Relaxed structures from a DFT study of the etch step (*Ge)3GeBr + NH3(g) → (*Ge)3Ge(NH2) + HBr(g) (NH3 replacing Br) on Ge(111), with one Br on each top Ge atom

They can include metastable forms and reference structures, such as a clean host or a free molecule. Learned potentials proposed many of the starting structures, and made any amorphous part.

A slab (Br9Ge54H12N), relaxed in r2SCAN+rVV10 with the first 27 atoms held:
76
Lattice="11.9997 0 0 -5.9999 10.3921 0 0 0 27.5" pbc="T T F"
H 0 0 6
H 4 0 6
H 8 0 6
H -2 3.464 6
H 2 3.464 6
H 6 3.464 6
H -4 6.928 6
H 0 6.928 6
H 4 6.928 6
Ge 0 0 7.541
Ge 4 0 7.541
Ge 8 0 7.541
Ge -2 3.464 7.541
Ge 2 3.464 7.541
Ge 6 3.464 7.541
Ge -4 6.928 7.541
Ge 0 6.928 7.541
Ge 4 6.928 7.541
Ge 0 2.309 8.358
Ge 4 2.309 8.358
Ge 8 2.309 8.358
Ge -2 5.773 8.358
Ge 2 5.773 8.358
Ge 6 5.773 8.358
Ge -4 9.237 8.358
Ge 0 9.237 8.358
Ge 4 9.237 8.358
Ge 0.003 2.307 10.795
Ge 4.003 2.306 10.795
Ge 8.002 2.306 10.794
Ge -1.997 5.771 10.794
Ge 2.003 5.771 10.795
Ge 6.004 5.771 10.794
Ge -3.997 9.234 10.794
Ge 0.002 9.236 10.794
Ge 4.003 9.235 10.794
Ge 2.004 1.15 11.616
Ge 6.004 1.151 11.617
Ge 10.004 1.151 11.615
Ge 0.005 4.615 11.615
Ge 4.005 4.615 11.615
Ge 8.005 4.614 11.614
Ge -1.995 8.08 11.614
Ge 2.004 8.08 11.614
Ge 6.004 8.079 11.615
Ge 2.008 1.149 14.067
Ge 10.007 1.15 14.065
Ge 6.006 1.153 14.068
Ge 0.007 4.614 14.064
Ge 4.007 4.613 14.065
Ge 8.01 4.62 14.062
Ge -1.991 8.08 14.062
Ge 2.006 8.079 14.063
Ge 6.016 8.073 14.065
Ge -1.992 3.458 14.846
Ge 2.008 3.458 14.847
Ge 6.012 3.463 14.847
Ge 0.008 6.923 14.846
Ge 4.01 6.924 14.839
Ge -5.991 10.382 14.845
Ge 2.008 10.387 14.847
Ge -3.982 6.922 14.856
Ge -1.991 10.386 14.852
Br -1.992 3.458 17.153
Br 2.01 3.452 17.157
Br 6.013 3.451 17.159
Br -0.003 6.916 17.153
Br 3.982 6.917 17.154
Br 7.982 6.907 17.157
Br -5.991 10.382 17.158
Br -1.996 10.371 17.16
Br 2.007 10.382 17.156
H 5.974 7.702 19.403
H 5.949 6.088 19.544
N 6.4 6.925 19.895
H 6.144 7.014 20.87

A slab (Br9Ge54H12N), relaxed in r2SCAN+rVV10 with the first 27 atoms held:
76
Lattice="11.9997 0 0 -5.9999 10.3921 0 0 0 27.5" pbc="T T F"
H 0 0 6
H 4 0 6
H 8 0 6
H -2 3.464 6
H 2 3.464 6
H 6 3.464 6
H -4 6.928 6
H 0 6.928 6
H 4 6.928 6
Ge 0 0 7.541
Ge 4 0 7.541
Ge 8 0 7.541
Ge -2 3.464 7.541
Ge 2 3.464 7.541
Ge 6 3.464 7.541
Ge -4 6.928 7.541
Ge 0 6.928 7.541
Ge 4 6.928 7.541
Ge 0 2.309 8.358
Ge 4 2.309 8.358
Ge 8 2.309 8.358
Ge -2 5.773 8.358
Ge 2 5.773 8.358
Ge 6 5.773 8.358
Ge -4 9.237 8.358
Ge 0 9.237 8.358
Ge 4 9.237 8.358
Ge 0.002 2.308 10.794
Ge 4.003 2.308 10.794
Ge 8.003 2.308 10.794
Ge -1.997 5.772 10.794
Ge 2.003 5.772 10.794
Ge 6.003 5.772 10.794
Ge -3.997 9.236 10.794
Ge 0.003 9.236 10.794
Ge 4.002 9.236 10.794
Ge 2.004 1.153 11.614
Ge 6.004 1.152 11.614
Ge 10.005 1.153 11.615
Ge 0.004 4.616 11.614
Ge 4.004 4.616 11.614
Ge 8.004 4.616 11.614
Ge -1.995 8.081 11.614
Ge 2.005 8.079 11.614
Ge 6.003 8.081 11.616
Ge 2.002 1.152 14.064
Ge 6.002 1.154 14.062
Ge 9.993 1.152 14.064
Ge 0.003 4.617 14.063
Ge 4.003 4.619 14.064
Ge 8.004 4.616 14.063
Ge -1.996 8.082 14.064
Ge 2 8.093 14.062
Ge 6.003 8.08 14.066
Ge 0 -0.001 14.841
Ge -1.994 3.461 14.845
Ge 2.005 3.461 14.844
Ge 6.004 3.461 14.845
Ge -3.993 6.924 14.845
Ge 0.007 6.926 14.843
Ge 3.999 6.929 14.843
Ge -1.995 10.391 14.846
Ge 7.998 0.003 14.862
Br 6.024 3.44 17.153
Br -1.985 3.456 17.154
Br 2.016 3.454 17.154
Br -3.982 6.916 17.154
Br 0.018 6.921 17.152
Br 4.019 6.892 17.158
Br 2.061 10.341 17.161
Br -5.961 10.387 17.155
Br -1.969 10.382 17.155
H 4.023 9.216 19.206
N 3.359 9.466 19.929
H 3.071 8.603 20.375
H 3.865 10.002 20.624

A slab (Br9Ge54H12N), relaxed in r2SCAN+rVV10 with the first 27 atoms held:
76
Lattice="11.9997 0 0 -5.9999 10.3921 0 0 0 27.5" pbc="T T F"
H 0 0 6
H 4 0 6
H 8 0 6
H -2 3.464 6
H 2 3.464 6
H 6 3.464 6
H -4 6.928 6
H 0 6.928 6
H 4 6.928 6
Ge 0 0 7.541
Ge 4 0 7.541
Ge 8 0 7.541
Ge -2 3.464 7.541
Ge 2 3.464 7.541
Ge 6 3.464 7.541
Ge -4 6.928 7.541
Ge 0 6.928 7.541
Ge 4 6.928 7.541
Ge 0 2.309 8.358
Ge 4 2.309 8.358
Ge 8 2.309 8.358
Ge -2 5.773 8.358
Ge 2 5.773 8.358
Ge 6 5.773 8.358
Ge -4 9.237 8.358
Ge 0 9.237 8.358
Ge 4 9.237 8.358
Ge 0.003 2.308 10.795
Ge 4.003 2.307 10.794
Ge 8.002 2.308 10.794
Ge -1.997 5.771 10.795
Ge 2.003 5.772 10.794
Ge 6.002 5.771 10.794
Ge -3.998 9.236 10.794
Ge 0.002 9.236 10.794
Ge 4.002 9.235 10.794
Ge 2.004 1.152 11.615
Ge 6.004 1.152 11.615
Ge 10.004 1.152 11.615
Ge 0.006 4.617 11.616
Ge 4.004 4.615 11.614
Ge 8.004 4.616 11.615
Ge -1.996 8.08 11.615
Ge 2.003 8.08 11.615
Ge 6.004 8.08 11.614
Ge 2.008 1.155 14.065
Ge 6.009 1.153 14.065
Ge 10.008 1.152 14.064
Ge 0.008 4.617 14.067
Ge 4.012 4.627 14.062
Ge 8.007 4.618 14.065
Ge -1.991 8.08 14.066
Ge 2.019 8.079 14.062
Ge 6.009 8.082 14.061
Ge -1.992 3.461 14.847
Ge 2.015 3.465 14.843
Ge 6.007 3.462 14.846
Ge -3.991 6.926 14.848
Ge 0.015 6.928 14.843
Ge -5.989 10.39 14.846
Ge -1.99 10.39 14.846
Ge 2.009 10.387 14.846
Ge 4.018 6.93 14.859
Br 2.001 3.431 17.159
Br -1.993 3.455 17.156
Br 6.004 3.458 17.155
Br -0.017 6.927 17.158
Br 3.951 6.885 17.157
Br 7.989 6.919 17.156
Br -1.993 10.383 17.155
Br 2.01 10.376 17.154
Br 5.999 10.368 17.154
H 1.954 5.731 19.164
N 2.582 6.058 19.889
H 2.859 5.246 20.428
H 2.04 6.651 20.505

A slab (Br8Ge54H11N), relaxed in r2SCAN+rVV10 with the first 27 atoms held:
74
Lattice="11.9997 0 0 -5.9999 10.3921 0 0 0 27.5" pbc="T T F"
H 0 0 6
H 4 0 6
H 8 0 6
H -2 3.464 6
H 2 3.464 6
H 6 3.464 6
H -4 6.928 6
H 0 6.928 6
H 4 6.928 6
Ge 0 0 7.541
Ge 4 0 7.541
Ge 8 0 7.541
Ge -2 3.464 7.541
Ge 2 3.464 7.541
Ge 6 3.464 7.541
Ge -4 6.928 7.541
Ge 0 6.928 7.541
Ge 4 6.928 7.541
Ge 0 2.309 8.358
Ge 4 2.309 8.358
Ge 8 2.309 8.358
Ge -2 5.773 8.358
Ge 2 5.773 8.358
Ge 6 5.773 8.358
Ge -4 9.237 8.358
Ge 0 9.237 8.358
Ge 4 9.237 8.358
Ge 0.002 2.307 10.795
Ge 4.001 2.311 10.798
Ge 8.001 2.307 10.794
Ge -1.998 5.772 10.794
Ge 2 5.771 10.793
Ge 6.001 5.773 10.791
Ge -3.996 9.236 10.793
Ge 0.006 9.233 10.799
Ge 4.002 9.234 10.791
Ge 2.003 1.152 11.618
Ge 6.003 1.152 11.62
Ge 10.003 1.15 11.611
Ge 0.002 4.615 11.617
Ge 4.002 4.622 11.619
Ge 8.002 4.616 11.611
Ge -1.996 8.08 11.619
Ge 2.008 8.076 11.62
Ge 6.006 8.081 11.605
Ge 5.974 8.061 14.044
Ge 6.004 1.149 14.074
Ge 2.003 1.153 14.07
Ge 10.007 1.151 14.06
Ge 0.005 4.617 14.068
Ge 3.997 4.635 14.066
Ge 8.005 4.619 14.06
Ge -1.993 8.075 14.07
Ge 2.023 8.06 14.068
Ge -1.996 3.459 14.843
Ge 2.007 3.461 14.848
Ge 5.997 3.467 14.826
Ge 7.99 6.934 14.824
Ge -1.997 10.384 14.85
Ge 2.01 10.374 14.827
Ge 6.006 10.368 14.822
Ge 0.011 6.926 14.852
Ge 3.995 6.911 14.931
N 3.856 6.824 16.754
Br 5.958 3.518 17.149
Br 7.93 6.92 17.144
Br 2.035 10.311 17.148
Br 5.965 10.31 17.142
Br 9.983 3.44 17.154
Br 1.995 3.45 17.158
H 4.581 6.253 17.178
Br -0.006 6.911 17.161
H 3.856 7.739 17.195
Br -1.994 10.382 17.161

A slab (Br8Ge54H11N), relaxed in r2SCAN+rVV10 with the first 27 atoms held:
74
Lattice="11.9997 0 0 -5.9999 10.3921 0 0 0 27.5" pbc="T T F"
H 0 0 6
H 4 0 6
H 8 0 6
H -2 3.464 6
H 2 3.464 6
H 6 3.464 6
H -4 6.928 6
H 0 6.928 6
H 4 6.928 6
Ge 0 0 7.541
Ge 4 0 7.541
Ge 8 0 7.541
Ge -2 3.464 7.541
Ge 2 3.464 7.541
Ge 6 3.464 7.541
Ge -4 6.928 7.541
Ge 0 6.928 7.541
Ge 4 6.928 7.541
Ge 0 2.309 8.358
Ge 4 2.309 8.358
Ge 8 2.309 8.358
Ge -2 5.773 8.358
Ge 2 5.773 8.358
Ge 6 5.773 8.358
Ge -4 9.237 8.358
Ge 0 9.237 8.358
Ge 4 9.237 8.358
Ge 0.003 2.308 10.794
Ge 4.003 2.306 10.793
Ge 8.003 2.308 10.794
Ge -1.997 5.774 10.794
Ge 2.005 5.773 10.791
Ge 6.001 5.773 10.791
Ge -4 9.235 10.798
Ge 0.007 9.234 10.798
Ge 4.003 9.238 10.793
Ge 2.005 1.153 11.617
Ge 6.005 1.152 11.617
Ge 10.005 1.154 11.617
Ge 0.006 4.618 11.61
Ge 4.005 4.615 11.605
Ge 8.004 4.618 11.609
Ge -1.995 8.081 11.619
Ge 2.011 8.079 11.618
Ge 5.999 8.079 11.618
Ge 4.004 4.651 14.045
Ge 2.002 1.151 14.069
Ge 6.01 1.151 14.069
Ge 10.005 1.15 14.067
Ge 0.007 4.613 14.059
Ge 8.003 4.614 14.058
Ge -1.993 8.082 14.073
Ge 2.03 8.074 14.066
Ge 5.983 8.074 14.065
Ge 4.008 0.001 14.848
Ge -1.994 3.462 14.841
Ge 2.023 3.469 14.822
Ge 5.99 3.469 14.821
Ge 0.021 6.927 14.826
Ge 7.995 6.929 14.825
Ge -5.993 10.384 14.848
Ge 2.008 10.383 14.849
Ge 4.009 6.94 14.929
N 4.012 7.114 16.752
Br 2.053 3.534 17.141
Br 5.975 3.531 17.141
Br 0.091 6.937 17.147
Br 7.933 6.936 17.146
Br 0.014 0.015 17.157
Br 8.015 0.013 17.158
Br -1.987 3.492 17.152
H 3.194 6.698 17.187
H 4.846 6.727 17.182
Br -1.986 10.391 17.159

A slab (Br8Ge54H11N), relaxed in r2SCAN+rVV10 with the first 27 atoms held:
74
Lattice="11.9997 0 0 -5.9999 10.3921 0 0 0 27.5" pbc="T T F"
H 0 0 6
H 4 0 6
H 8 0 6
H -2 3.464 6
H 2 3.464 6
H 6 3.464 6
H -4 6.928 6
H 0 6.928 6
H 4 6.928 6
Ge 0 0 7.541
Ge 4 0 7.541
Ge 8 0 7.541
Ge -2 3.464 7.541
Ge 2 3.464 7.541
Ge 6 3.464 7.541
Ge -4 6.928 7.541
Ge 0 6.928 7.541
Ge 4 6.928 7.541
Ge 0 2.309 8.358
Ge 4 2.309 8.358
Ge 8 2.309 8.358
Ge -2 5.773 8.358
Ge 2 5.773 8.358
Ge 6 5.773 8.358
Ge -4 9.237 8.358
Ge 0 9.237 8.358
Ge 4 9.237 8.358
Ge 0.003 2.307 10.794
Ge 4.002 2.311 10.798
Ge 8.002 2.307 10.795
Ge -1.998 5.772 10.795
Ge 2.004 5.772 10.792
Ge 6.004 5.771 10.793
Ge -4 9.233 10.799
Ge 0.001 9.236 10.793
Ge 4.002 9.234 10.791
Ge 2.004 1.152 11.619
Ge 6.004 1.151 11.617
Ge 10.004 1.151 11.61
Ge 0.005 4.616 11.61
Ge 4.005 4.621 11.618
Ge 8.005 4.615 11.616
Ge -1.995 8.08 11.617
Ge 2.003 8.081 11.605
Ge 6 8.076 11.618
Ge 2.038 8.06 14.045
Ge 2.008 1.149 14.073
Ge 6.008 1.153 14.068
Ge 10.002 1.151 14.059
Ge 0.004 4.618 14.059
Ge 4.012 4.637 14.066
Ge 8.003 4.617 14.067
Ge -1.995 8.075 14.069
Ge 5.99 8.063 14.066
Ge -1.993 3.459 14.842
Ge 2.016 3.468 14.825
Ge 6.003 3.461 14.848
Ge -3.997 6.926 14.848
Ge 0.025 6.933 14.823
Ge -1.988 10.384 14.848
Ge 2.008 10.367 14.821
Ge 6.004 10.375 14.825
Ge 4.022 6.914 14.93
N 4.173 6.827 16.752
Br 2.061 3.519 17.146
Br 0.093 6.918 17.142
Br 2.053 10.315 17.14
Br 5.985 10.309 17.147
Br -1.961 3.441 17.152
Br 6.027 3.449 17.156
H 3.419 6.305 17.187
Br -3.975 6.912 17.157
H 4.239 7.741 17.189
Br -1.985 10.382 17.159

A slab (Br8Ge54H11N), relaxed in r2SCAN+rVV10 with the first 27 atoms held:
74
Lattice="11.9997 0 0 -5.9999 10.3921 0 0 0 27.5" pbc="T T F"
H 0 0 6
H 4 0 6
H 8 0 6
H -2 3.464 6
H 2 3.464 6
H 6 3.464 6
H -4 6.928 6
H 0 6.928 6
H 4 6.928 6
Ge 0 0 7.541
Ge 4 0 7.541
Ge 8 0 7.541
Ge -2 3.464 7.541
Ge 2 3.464 7.541
Ge 6 3.464 7.541
Ge -4 6.928 7.541
Ge 0 6.928 7.541
Ge 4 6.928 7.541
Ge 0 2.309 8.358
Ge 4 2.309 8.358
Ge 8 2.309 8.358
Ge -2 5.773 8.358
Ge 2 5.773 8.358
Ge 6 5.773 8.358
Ge -4 9.237 8.358
Ge 0 9.237 8.358
Ge 4 9.237 8.358
Ge 0.003 2.307 10.795
Ge 4.002 2.312 10.798
Ge 8.001 2.307 10.794
Ge -1.998 5.773 10.794
Ge 2.001 5.771 10.793
Ge 6.001 5.774 10.791
Ge -3.995 9.237 10.793
Ge 0.005 9.233 10.799
Ge 4.003 9.234 10.791
Ge 2.004 1.152 11.617
Ge 6.003 1.152 11.619
Ge 10.003 1.151 11.611
Ge 0.003 4.615 11.616
Ge 4.003 4.622 11.618
Ge 8.002 4.616 11.61
Ge -1.996 8.08 11.618
Ge 2.009 8.076 11.618
Ge 6.006 8.082 11.604
Ge 5.974 8.063 14.044
Ge 6.004 1.15 14.073
Ge 2.004 1.154 14.069
Ge 10.008 1.152 14.059
Ge 0.005 4.617 14.067
Ge 3.998 4.636 14.066
Ge 8.005 4.619 14.059
Ge -1.993 8.076 14.069
Ge 2.022 8.061 14.066
Ge -1.996 3.46 14.842
Ge 2.008 3.462 14.847
Ge 5.997 3.468 14.826
Ge 0.01 6.926 14.849
Ge 7.989 6.935 14.823
Ge -1.997 10.385 14.849
Ge 2.01 10.375 14.826
Ge 6.007 10.369 14.822
Ge 3.994 6.913 14.928
N 3.857 6.829 16.751
Br 5.963 3.519 17.148
Br 7.93 6.919 17.142
Br 2.037 10.311 17.147
Br 5.968 10.312 17.141
Br 9.983 3.441 17.153
Br 1.994 3.45 17.156
H 4.604 6.288 17.177
Br -0.002 6.911 17.158
H 3.825 7.746 17.187
Br -1.992 10.381 17.16
